CoW (space group Pmma), (001)-plane biaxial strain: +1.5% by r²SCAN → lowest Γ-point phonon frequency excluding acoustic modes (imaginary reported as negative) 62.65 cm⁻¹
AlNaAsH (space group P63mc), uniaxial strain ∥ [11-20]: +2%, transverse dimensions constant by DD-PBE0 → calculated minimum direct band gap 3.316 eV
Hf6N2O (space group P-31m) by r2SCAN+rVV10 → density of electronic states g(E) within roughly 0.2 eV on either side of the Fermi level 0.515 states/eV per atom
Au3RbSe2 (space group P-3m1) by SCAN → calculated minimum direct band gap 2.078 eV